## YAgSn2 (space group P4/mmm)
r2SCAN results
theoretical density: 7.68 g/cm³
energy above the convex hull of competing phases: 65 meV per atom
cohesive energy: 3.81 eV per atom
DOS at the Fermi level: 0.41 per eV per atom

## MgBe2N2 (space group P-3m1)
r²SCAN+rVV10 results
theoretical density: 3.10 g/cm³
energy above the convex hull of competing phases: -99 meV per atom
cohesive energy: 5.10 eV per atom

## Hf3Cu4Sn4 (space group C2/m, #12)
r2SCAN results
theoretical density: 10.50 g/cm³
energy above the convex hull of competing phases: 68 meV per atom
cohesive energy: 4.51 eV per atom
DOS at the Fermi level: 0.49 per eV per atom

## KAg (space group R-3m)
r²SCAN+rVV10 results
theoretical density: 3.01 g/cm³
energy above the convex hull of competing phases: 100 meV per atom
cohesive energy: 1.94 eV per atom
DOS at the Fermi level: 0.36 per eV per atom

## LiAlS2 (space group F-43m)
r2SCAN results
theoretical density: 2.08 g/cm³
energy above the convex hull of competing phases: 182 meV per atom
cohesive energy: 4.06 eV per atom

## Ca2AsBr (space group I41/amd, #141)
PBEsol results
theoretical density: 3.64 g/cm³

## PrPt (space group Pnma)
r2SCAN results
theoretical density: 11.37 g/cm³
energy above the convex hull of competing phases: -99 meV per atom
DOS at the Fermi level: 0.52 per eV per atom

## CsSiBr3 (space group P21/m, #11)
r²SCAN+rVV10 results
theoretical density: 3.68 g/cm³
energy above the convex hull of competing phases: 137 meV per atom
cohesive energy: 3.14 eV per atom

## HfSiAs (space group I4/mmm, #139)
r2SCAN results
theoretical density: 8.79 g/cm³
energy above the convex hull of competing phases: 81 meV per atom
cohesive energy: 5.32 eV per atom
DOS at the Fermi level: 0.26 per eV per atom

## SrAuI (space group R-3m)
vdW-DF-cx results
theoretical density: 6.53 g/cm³
energy above the convex hull of competing phases: 67 meV per atom
DOS at the Fermi level: 0.22 per eV per atom

## niobium diphosphide (NbP2) (space group Cmc21, #36)
r2SCAN results
theoretical density: 5.28 g/cm³
cohesive energy: 5.11 eV per atom
DOS at the Fermi level: 0.563 per eV per atom
experimental value: NbP2 (C2/m): density 5.392 g/cm³ (X-ray)

## rock-salt potassium fluoride
r²SCAN+rVV10 results
theoretical density: 2.62 g/cm³
energy above the convex hull of competing phases: -562 meV per atom
cohesive energy: 3.87 eV per atom
experimental value: density 2.48 g/cm³ (NaCl type, 293 K), cohesive energy 735 kJ/mol (atomization energy of the solid, per formula unit)

## Os2BeSi2 (space group I4/mmm, #139)
r2SCAN results
theoretical density: 12.18 g/cm³
cohesive energy: 6.26 eV per atom
DOS at the Fermi level: 0.10 per eV per atom

## NiO2 (space group P-3m1)
PBE results
theoretical density: 4.04 g/cm³
cohesive energy: 4.37 eV per atom

## NaYSi (space group Cmcm)
r²SCAN+rVV10 results
theoretical density: 2.97 g/cm³
cohesive energy: 3.84 eV per atom
DOS at the Fermi level: 0.443 per eV per atom

## CsBaBi (space group P4/nmm)
r²SCAN+rVV10 results
theoretical density: 4.93 g/cm³
energy above the convex hull of competing phases: 46 meV per atom
cohesive energy: 2.74 eV per atom

## Sc2Zr3Te10 (space group C2/m, #12)
PBE results
theoretical density: 5.76 g/cm³
energy above the convex hull of competing phases: 35 meV per atom
cohesive energy: 4.32 eV per atom
DOS at the Fermi level: 0.31 per eV per atom

## CsNi2Se2 (space group I4/mmm, #139)
PBE results
theoretical density: 5.79 g/cm³
energy above the convex hull of competing phases: 77 meV per atom
cohesive energy: 3.61 eV per atom
DOS at the Fermi level: 0.92 per eV per atom

## RhIn2 (space group Fddd)
PBEsol results
theoretical density: 9.50 g/cm³
DOS at the Fermi level: 0.51 per eV per atom

## PbFCl-type calcium hydride bromide
r2SCAN results
theoretical density: 3.33 g/cm³
energy above the convex hull of competing phases: -39 meV per atom
experimental value: density 3.41 g/cm³ (PbFCl type)

## AuOF (space group P21/c, #14)
r²SCAN+D4 results
theoretical density: 9.03 g/cm³
energy above the convex hull of competing phases: 9 meV per atom

## ReTeSe (space group P-1, #2)
r²SCAN+rVV10 results
theoretical density: 9.20 g/cm³
cohesive energy: 4.69 eV per atom

## rubidium ferrite (RbFeO2) (space group Fd-3m, #227)
r²SCAN+U results
theoretical density: 3.78 g/cm³
energy above the convex hull of competing phases: 90 meV per atom

## Li2Ca2O3 (space group R-3m)
r2SCAN results
theoretical density: 2.96 g/cm³
energy above the convex hull of competing phases: 13 meV per atom
cohesive energy: 4.94 eV per atom

## SrLa3Ga4Al2 (space group Amm2, #38)
r2SCAN results
theoretical density: 5.23 g/cm³
cohesive energy: 3.82 eV per atom

## lanthanum tungsten nitride (LaWN3) (space group R3c, #161)
r2SCAN results
theoretical density: 9.34 g/cm³
energy above the convex hull of competing phases: -93 meV per atom
cohesive energy: 6.47 eV per atom

## Eu2NH2 (space group P-3m1, #164)
r2SCAN results
theoretical density: 7.14 g/cm³
energy above the convex hull of competing phases: 21 meV per atom
cohesive energy: 3.61 eV per atom
DOS at the Fermi level: 1.24 per eV per atom

## Ba2AgGe2 (space group Cmcm, #63)
PBE results
theoretical density: 5.65 g/cm³
energy above the convex hull of competing phases: 25 meV per atom
cohesive energy: 3.25 eV per atom
DOS at the Fermi level: 0.44 per eV per atom

## AlH3 (space group R-3c)
r2SCAN results
theoretical density: 1.49 g/cm³
energy above the convex hull of competing phases: -69 meV per atom
cohesive energy: 2.72 eV per atom
experimental value: density 1.477 g/cm³ (α), cohesive energy 2.67 eV per atom

## CaRh2O4 (space group P21/m)
r2SCAN results
theoretical density: 5.89 g/cm³
energy above the convex hull of competing phases: 49 meV per atom
cohesive energy: 5.09 eV per atom

## KErTe2 (space group R-3m, #166)
r²SCAN+rVV10 results
theoretical density: 5.56 g/cm³
energy above the convex hull of competing phases: -156 meV per atom

## HfCl2F2 (space group I4/mmm)
r2SCAN results
theoretical density: 3.81 g/cm³
energy above the convex hull of competing phases: 71 meV per atom
cohesive energy: 5.17 eV per atom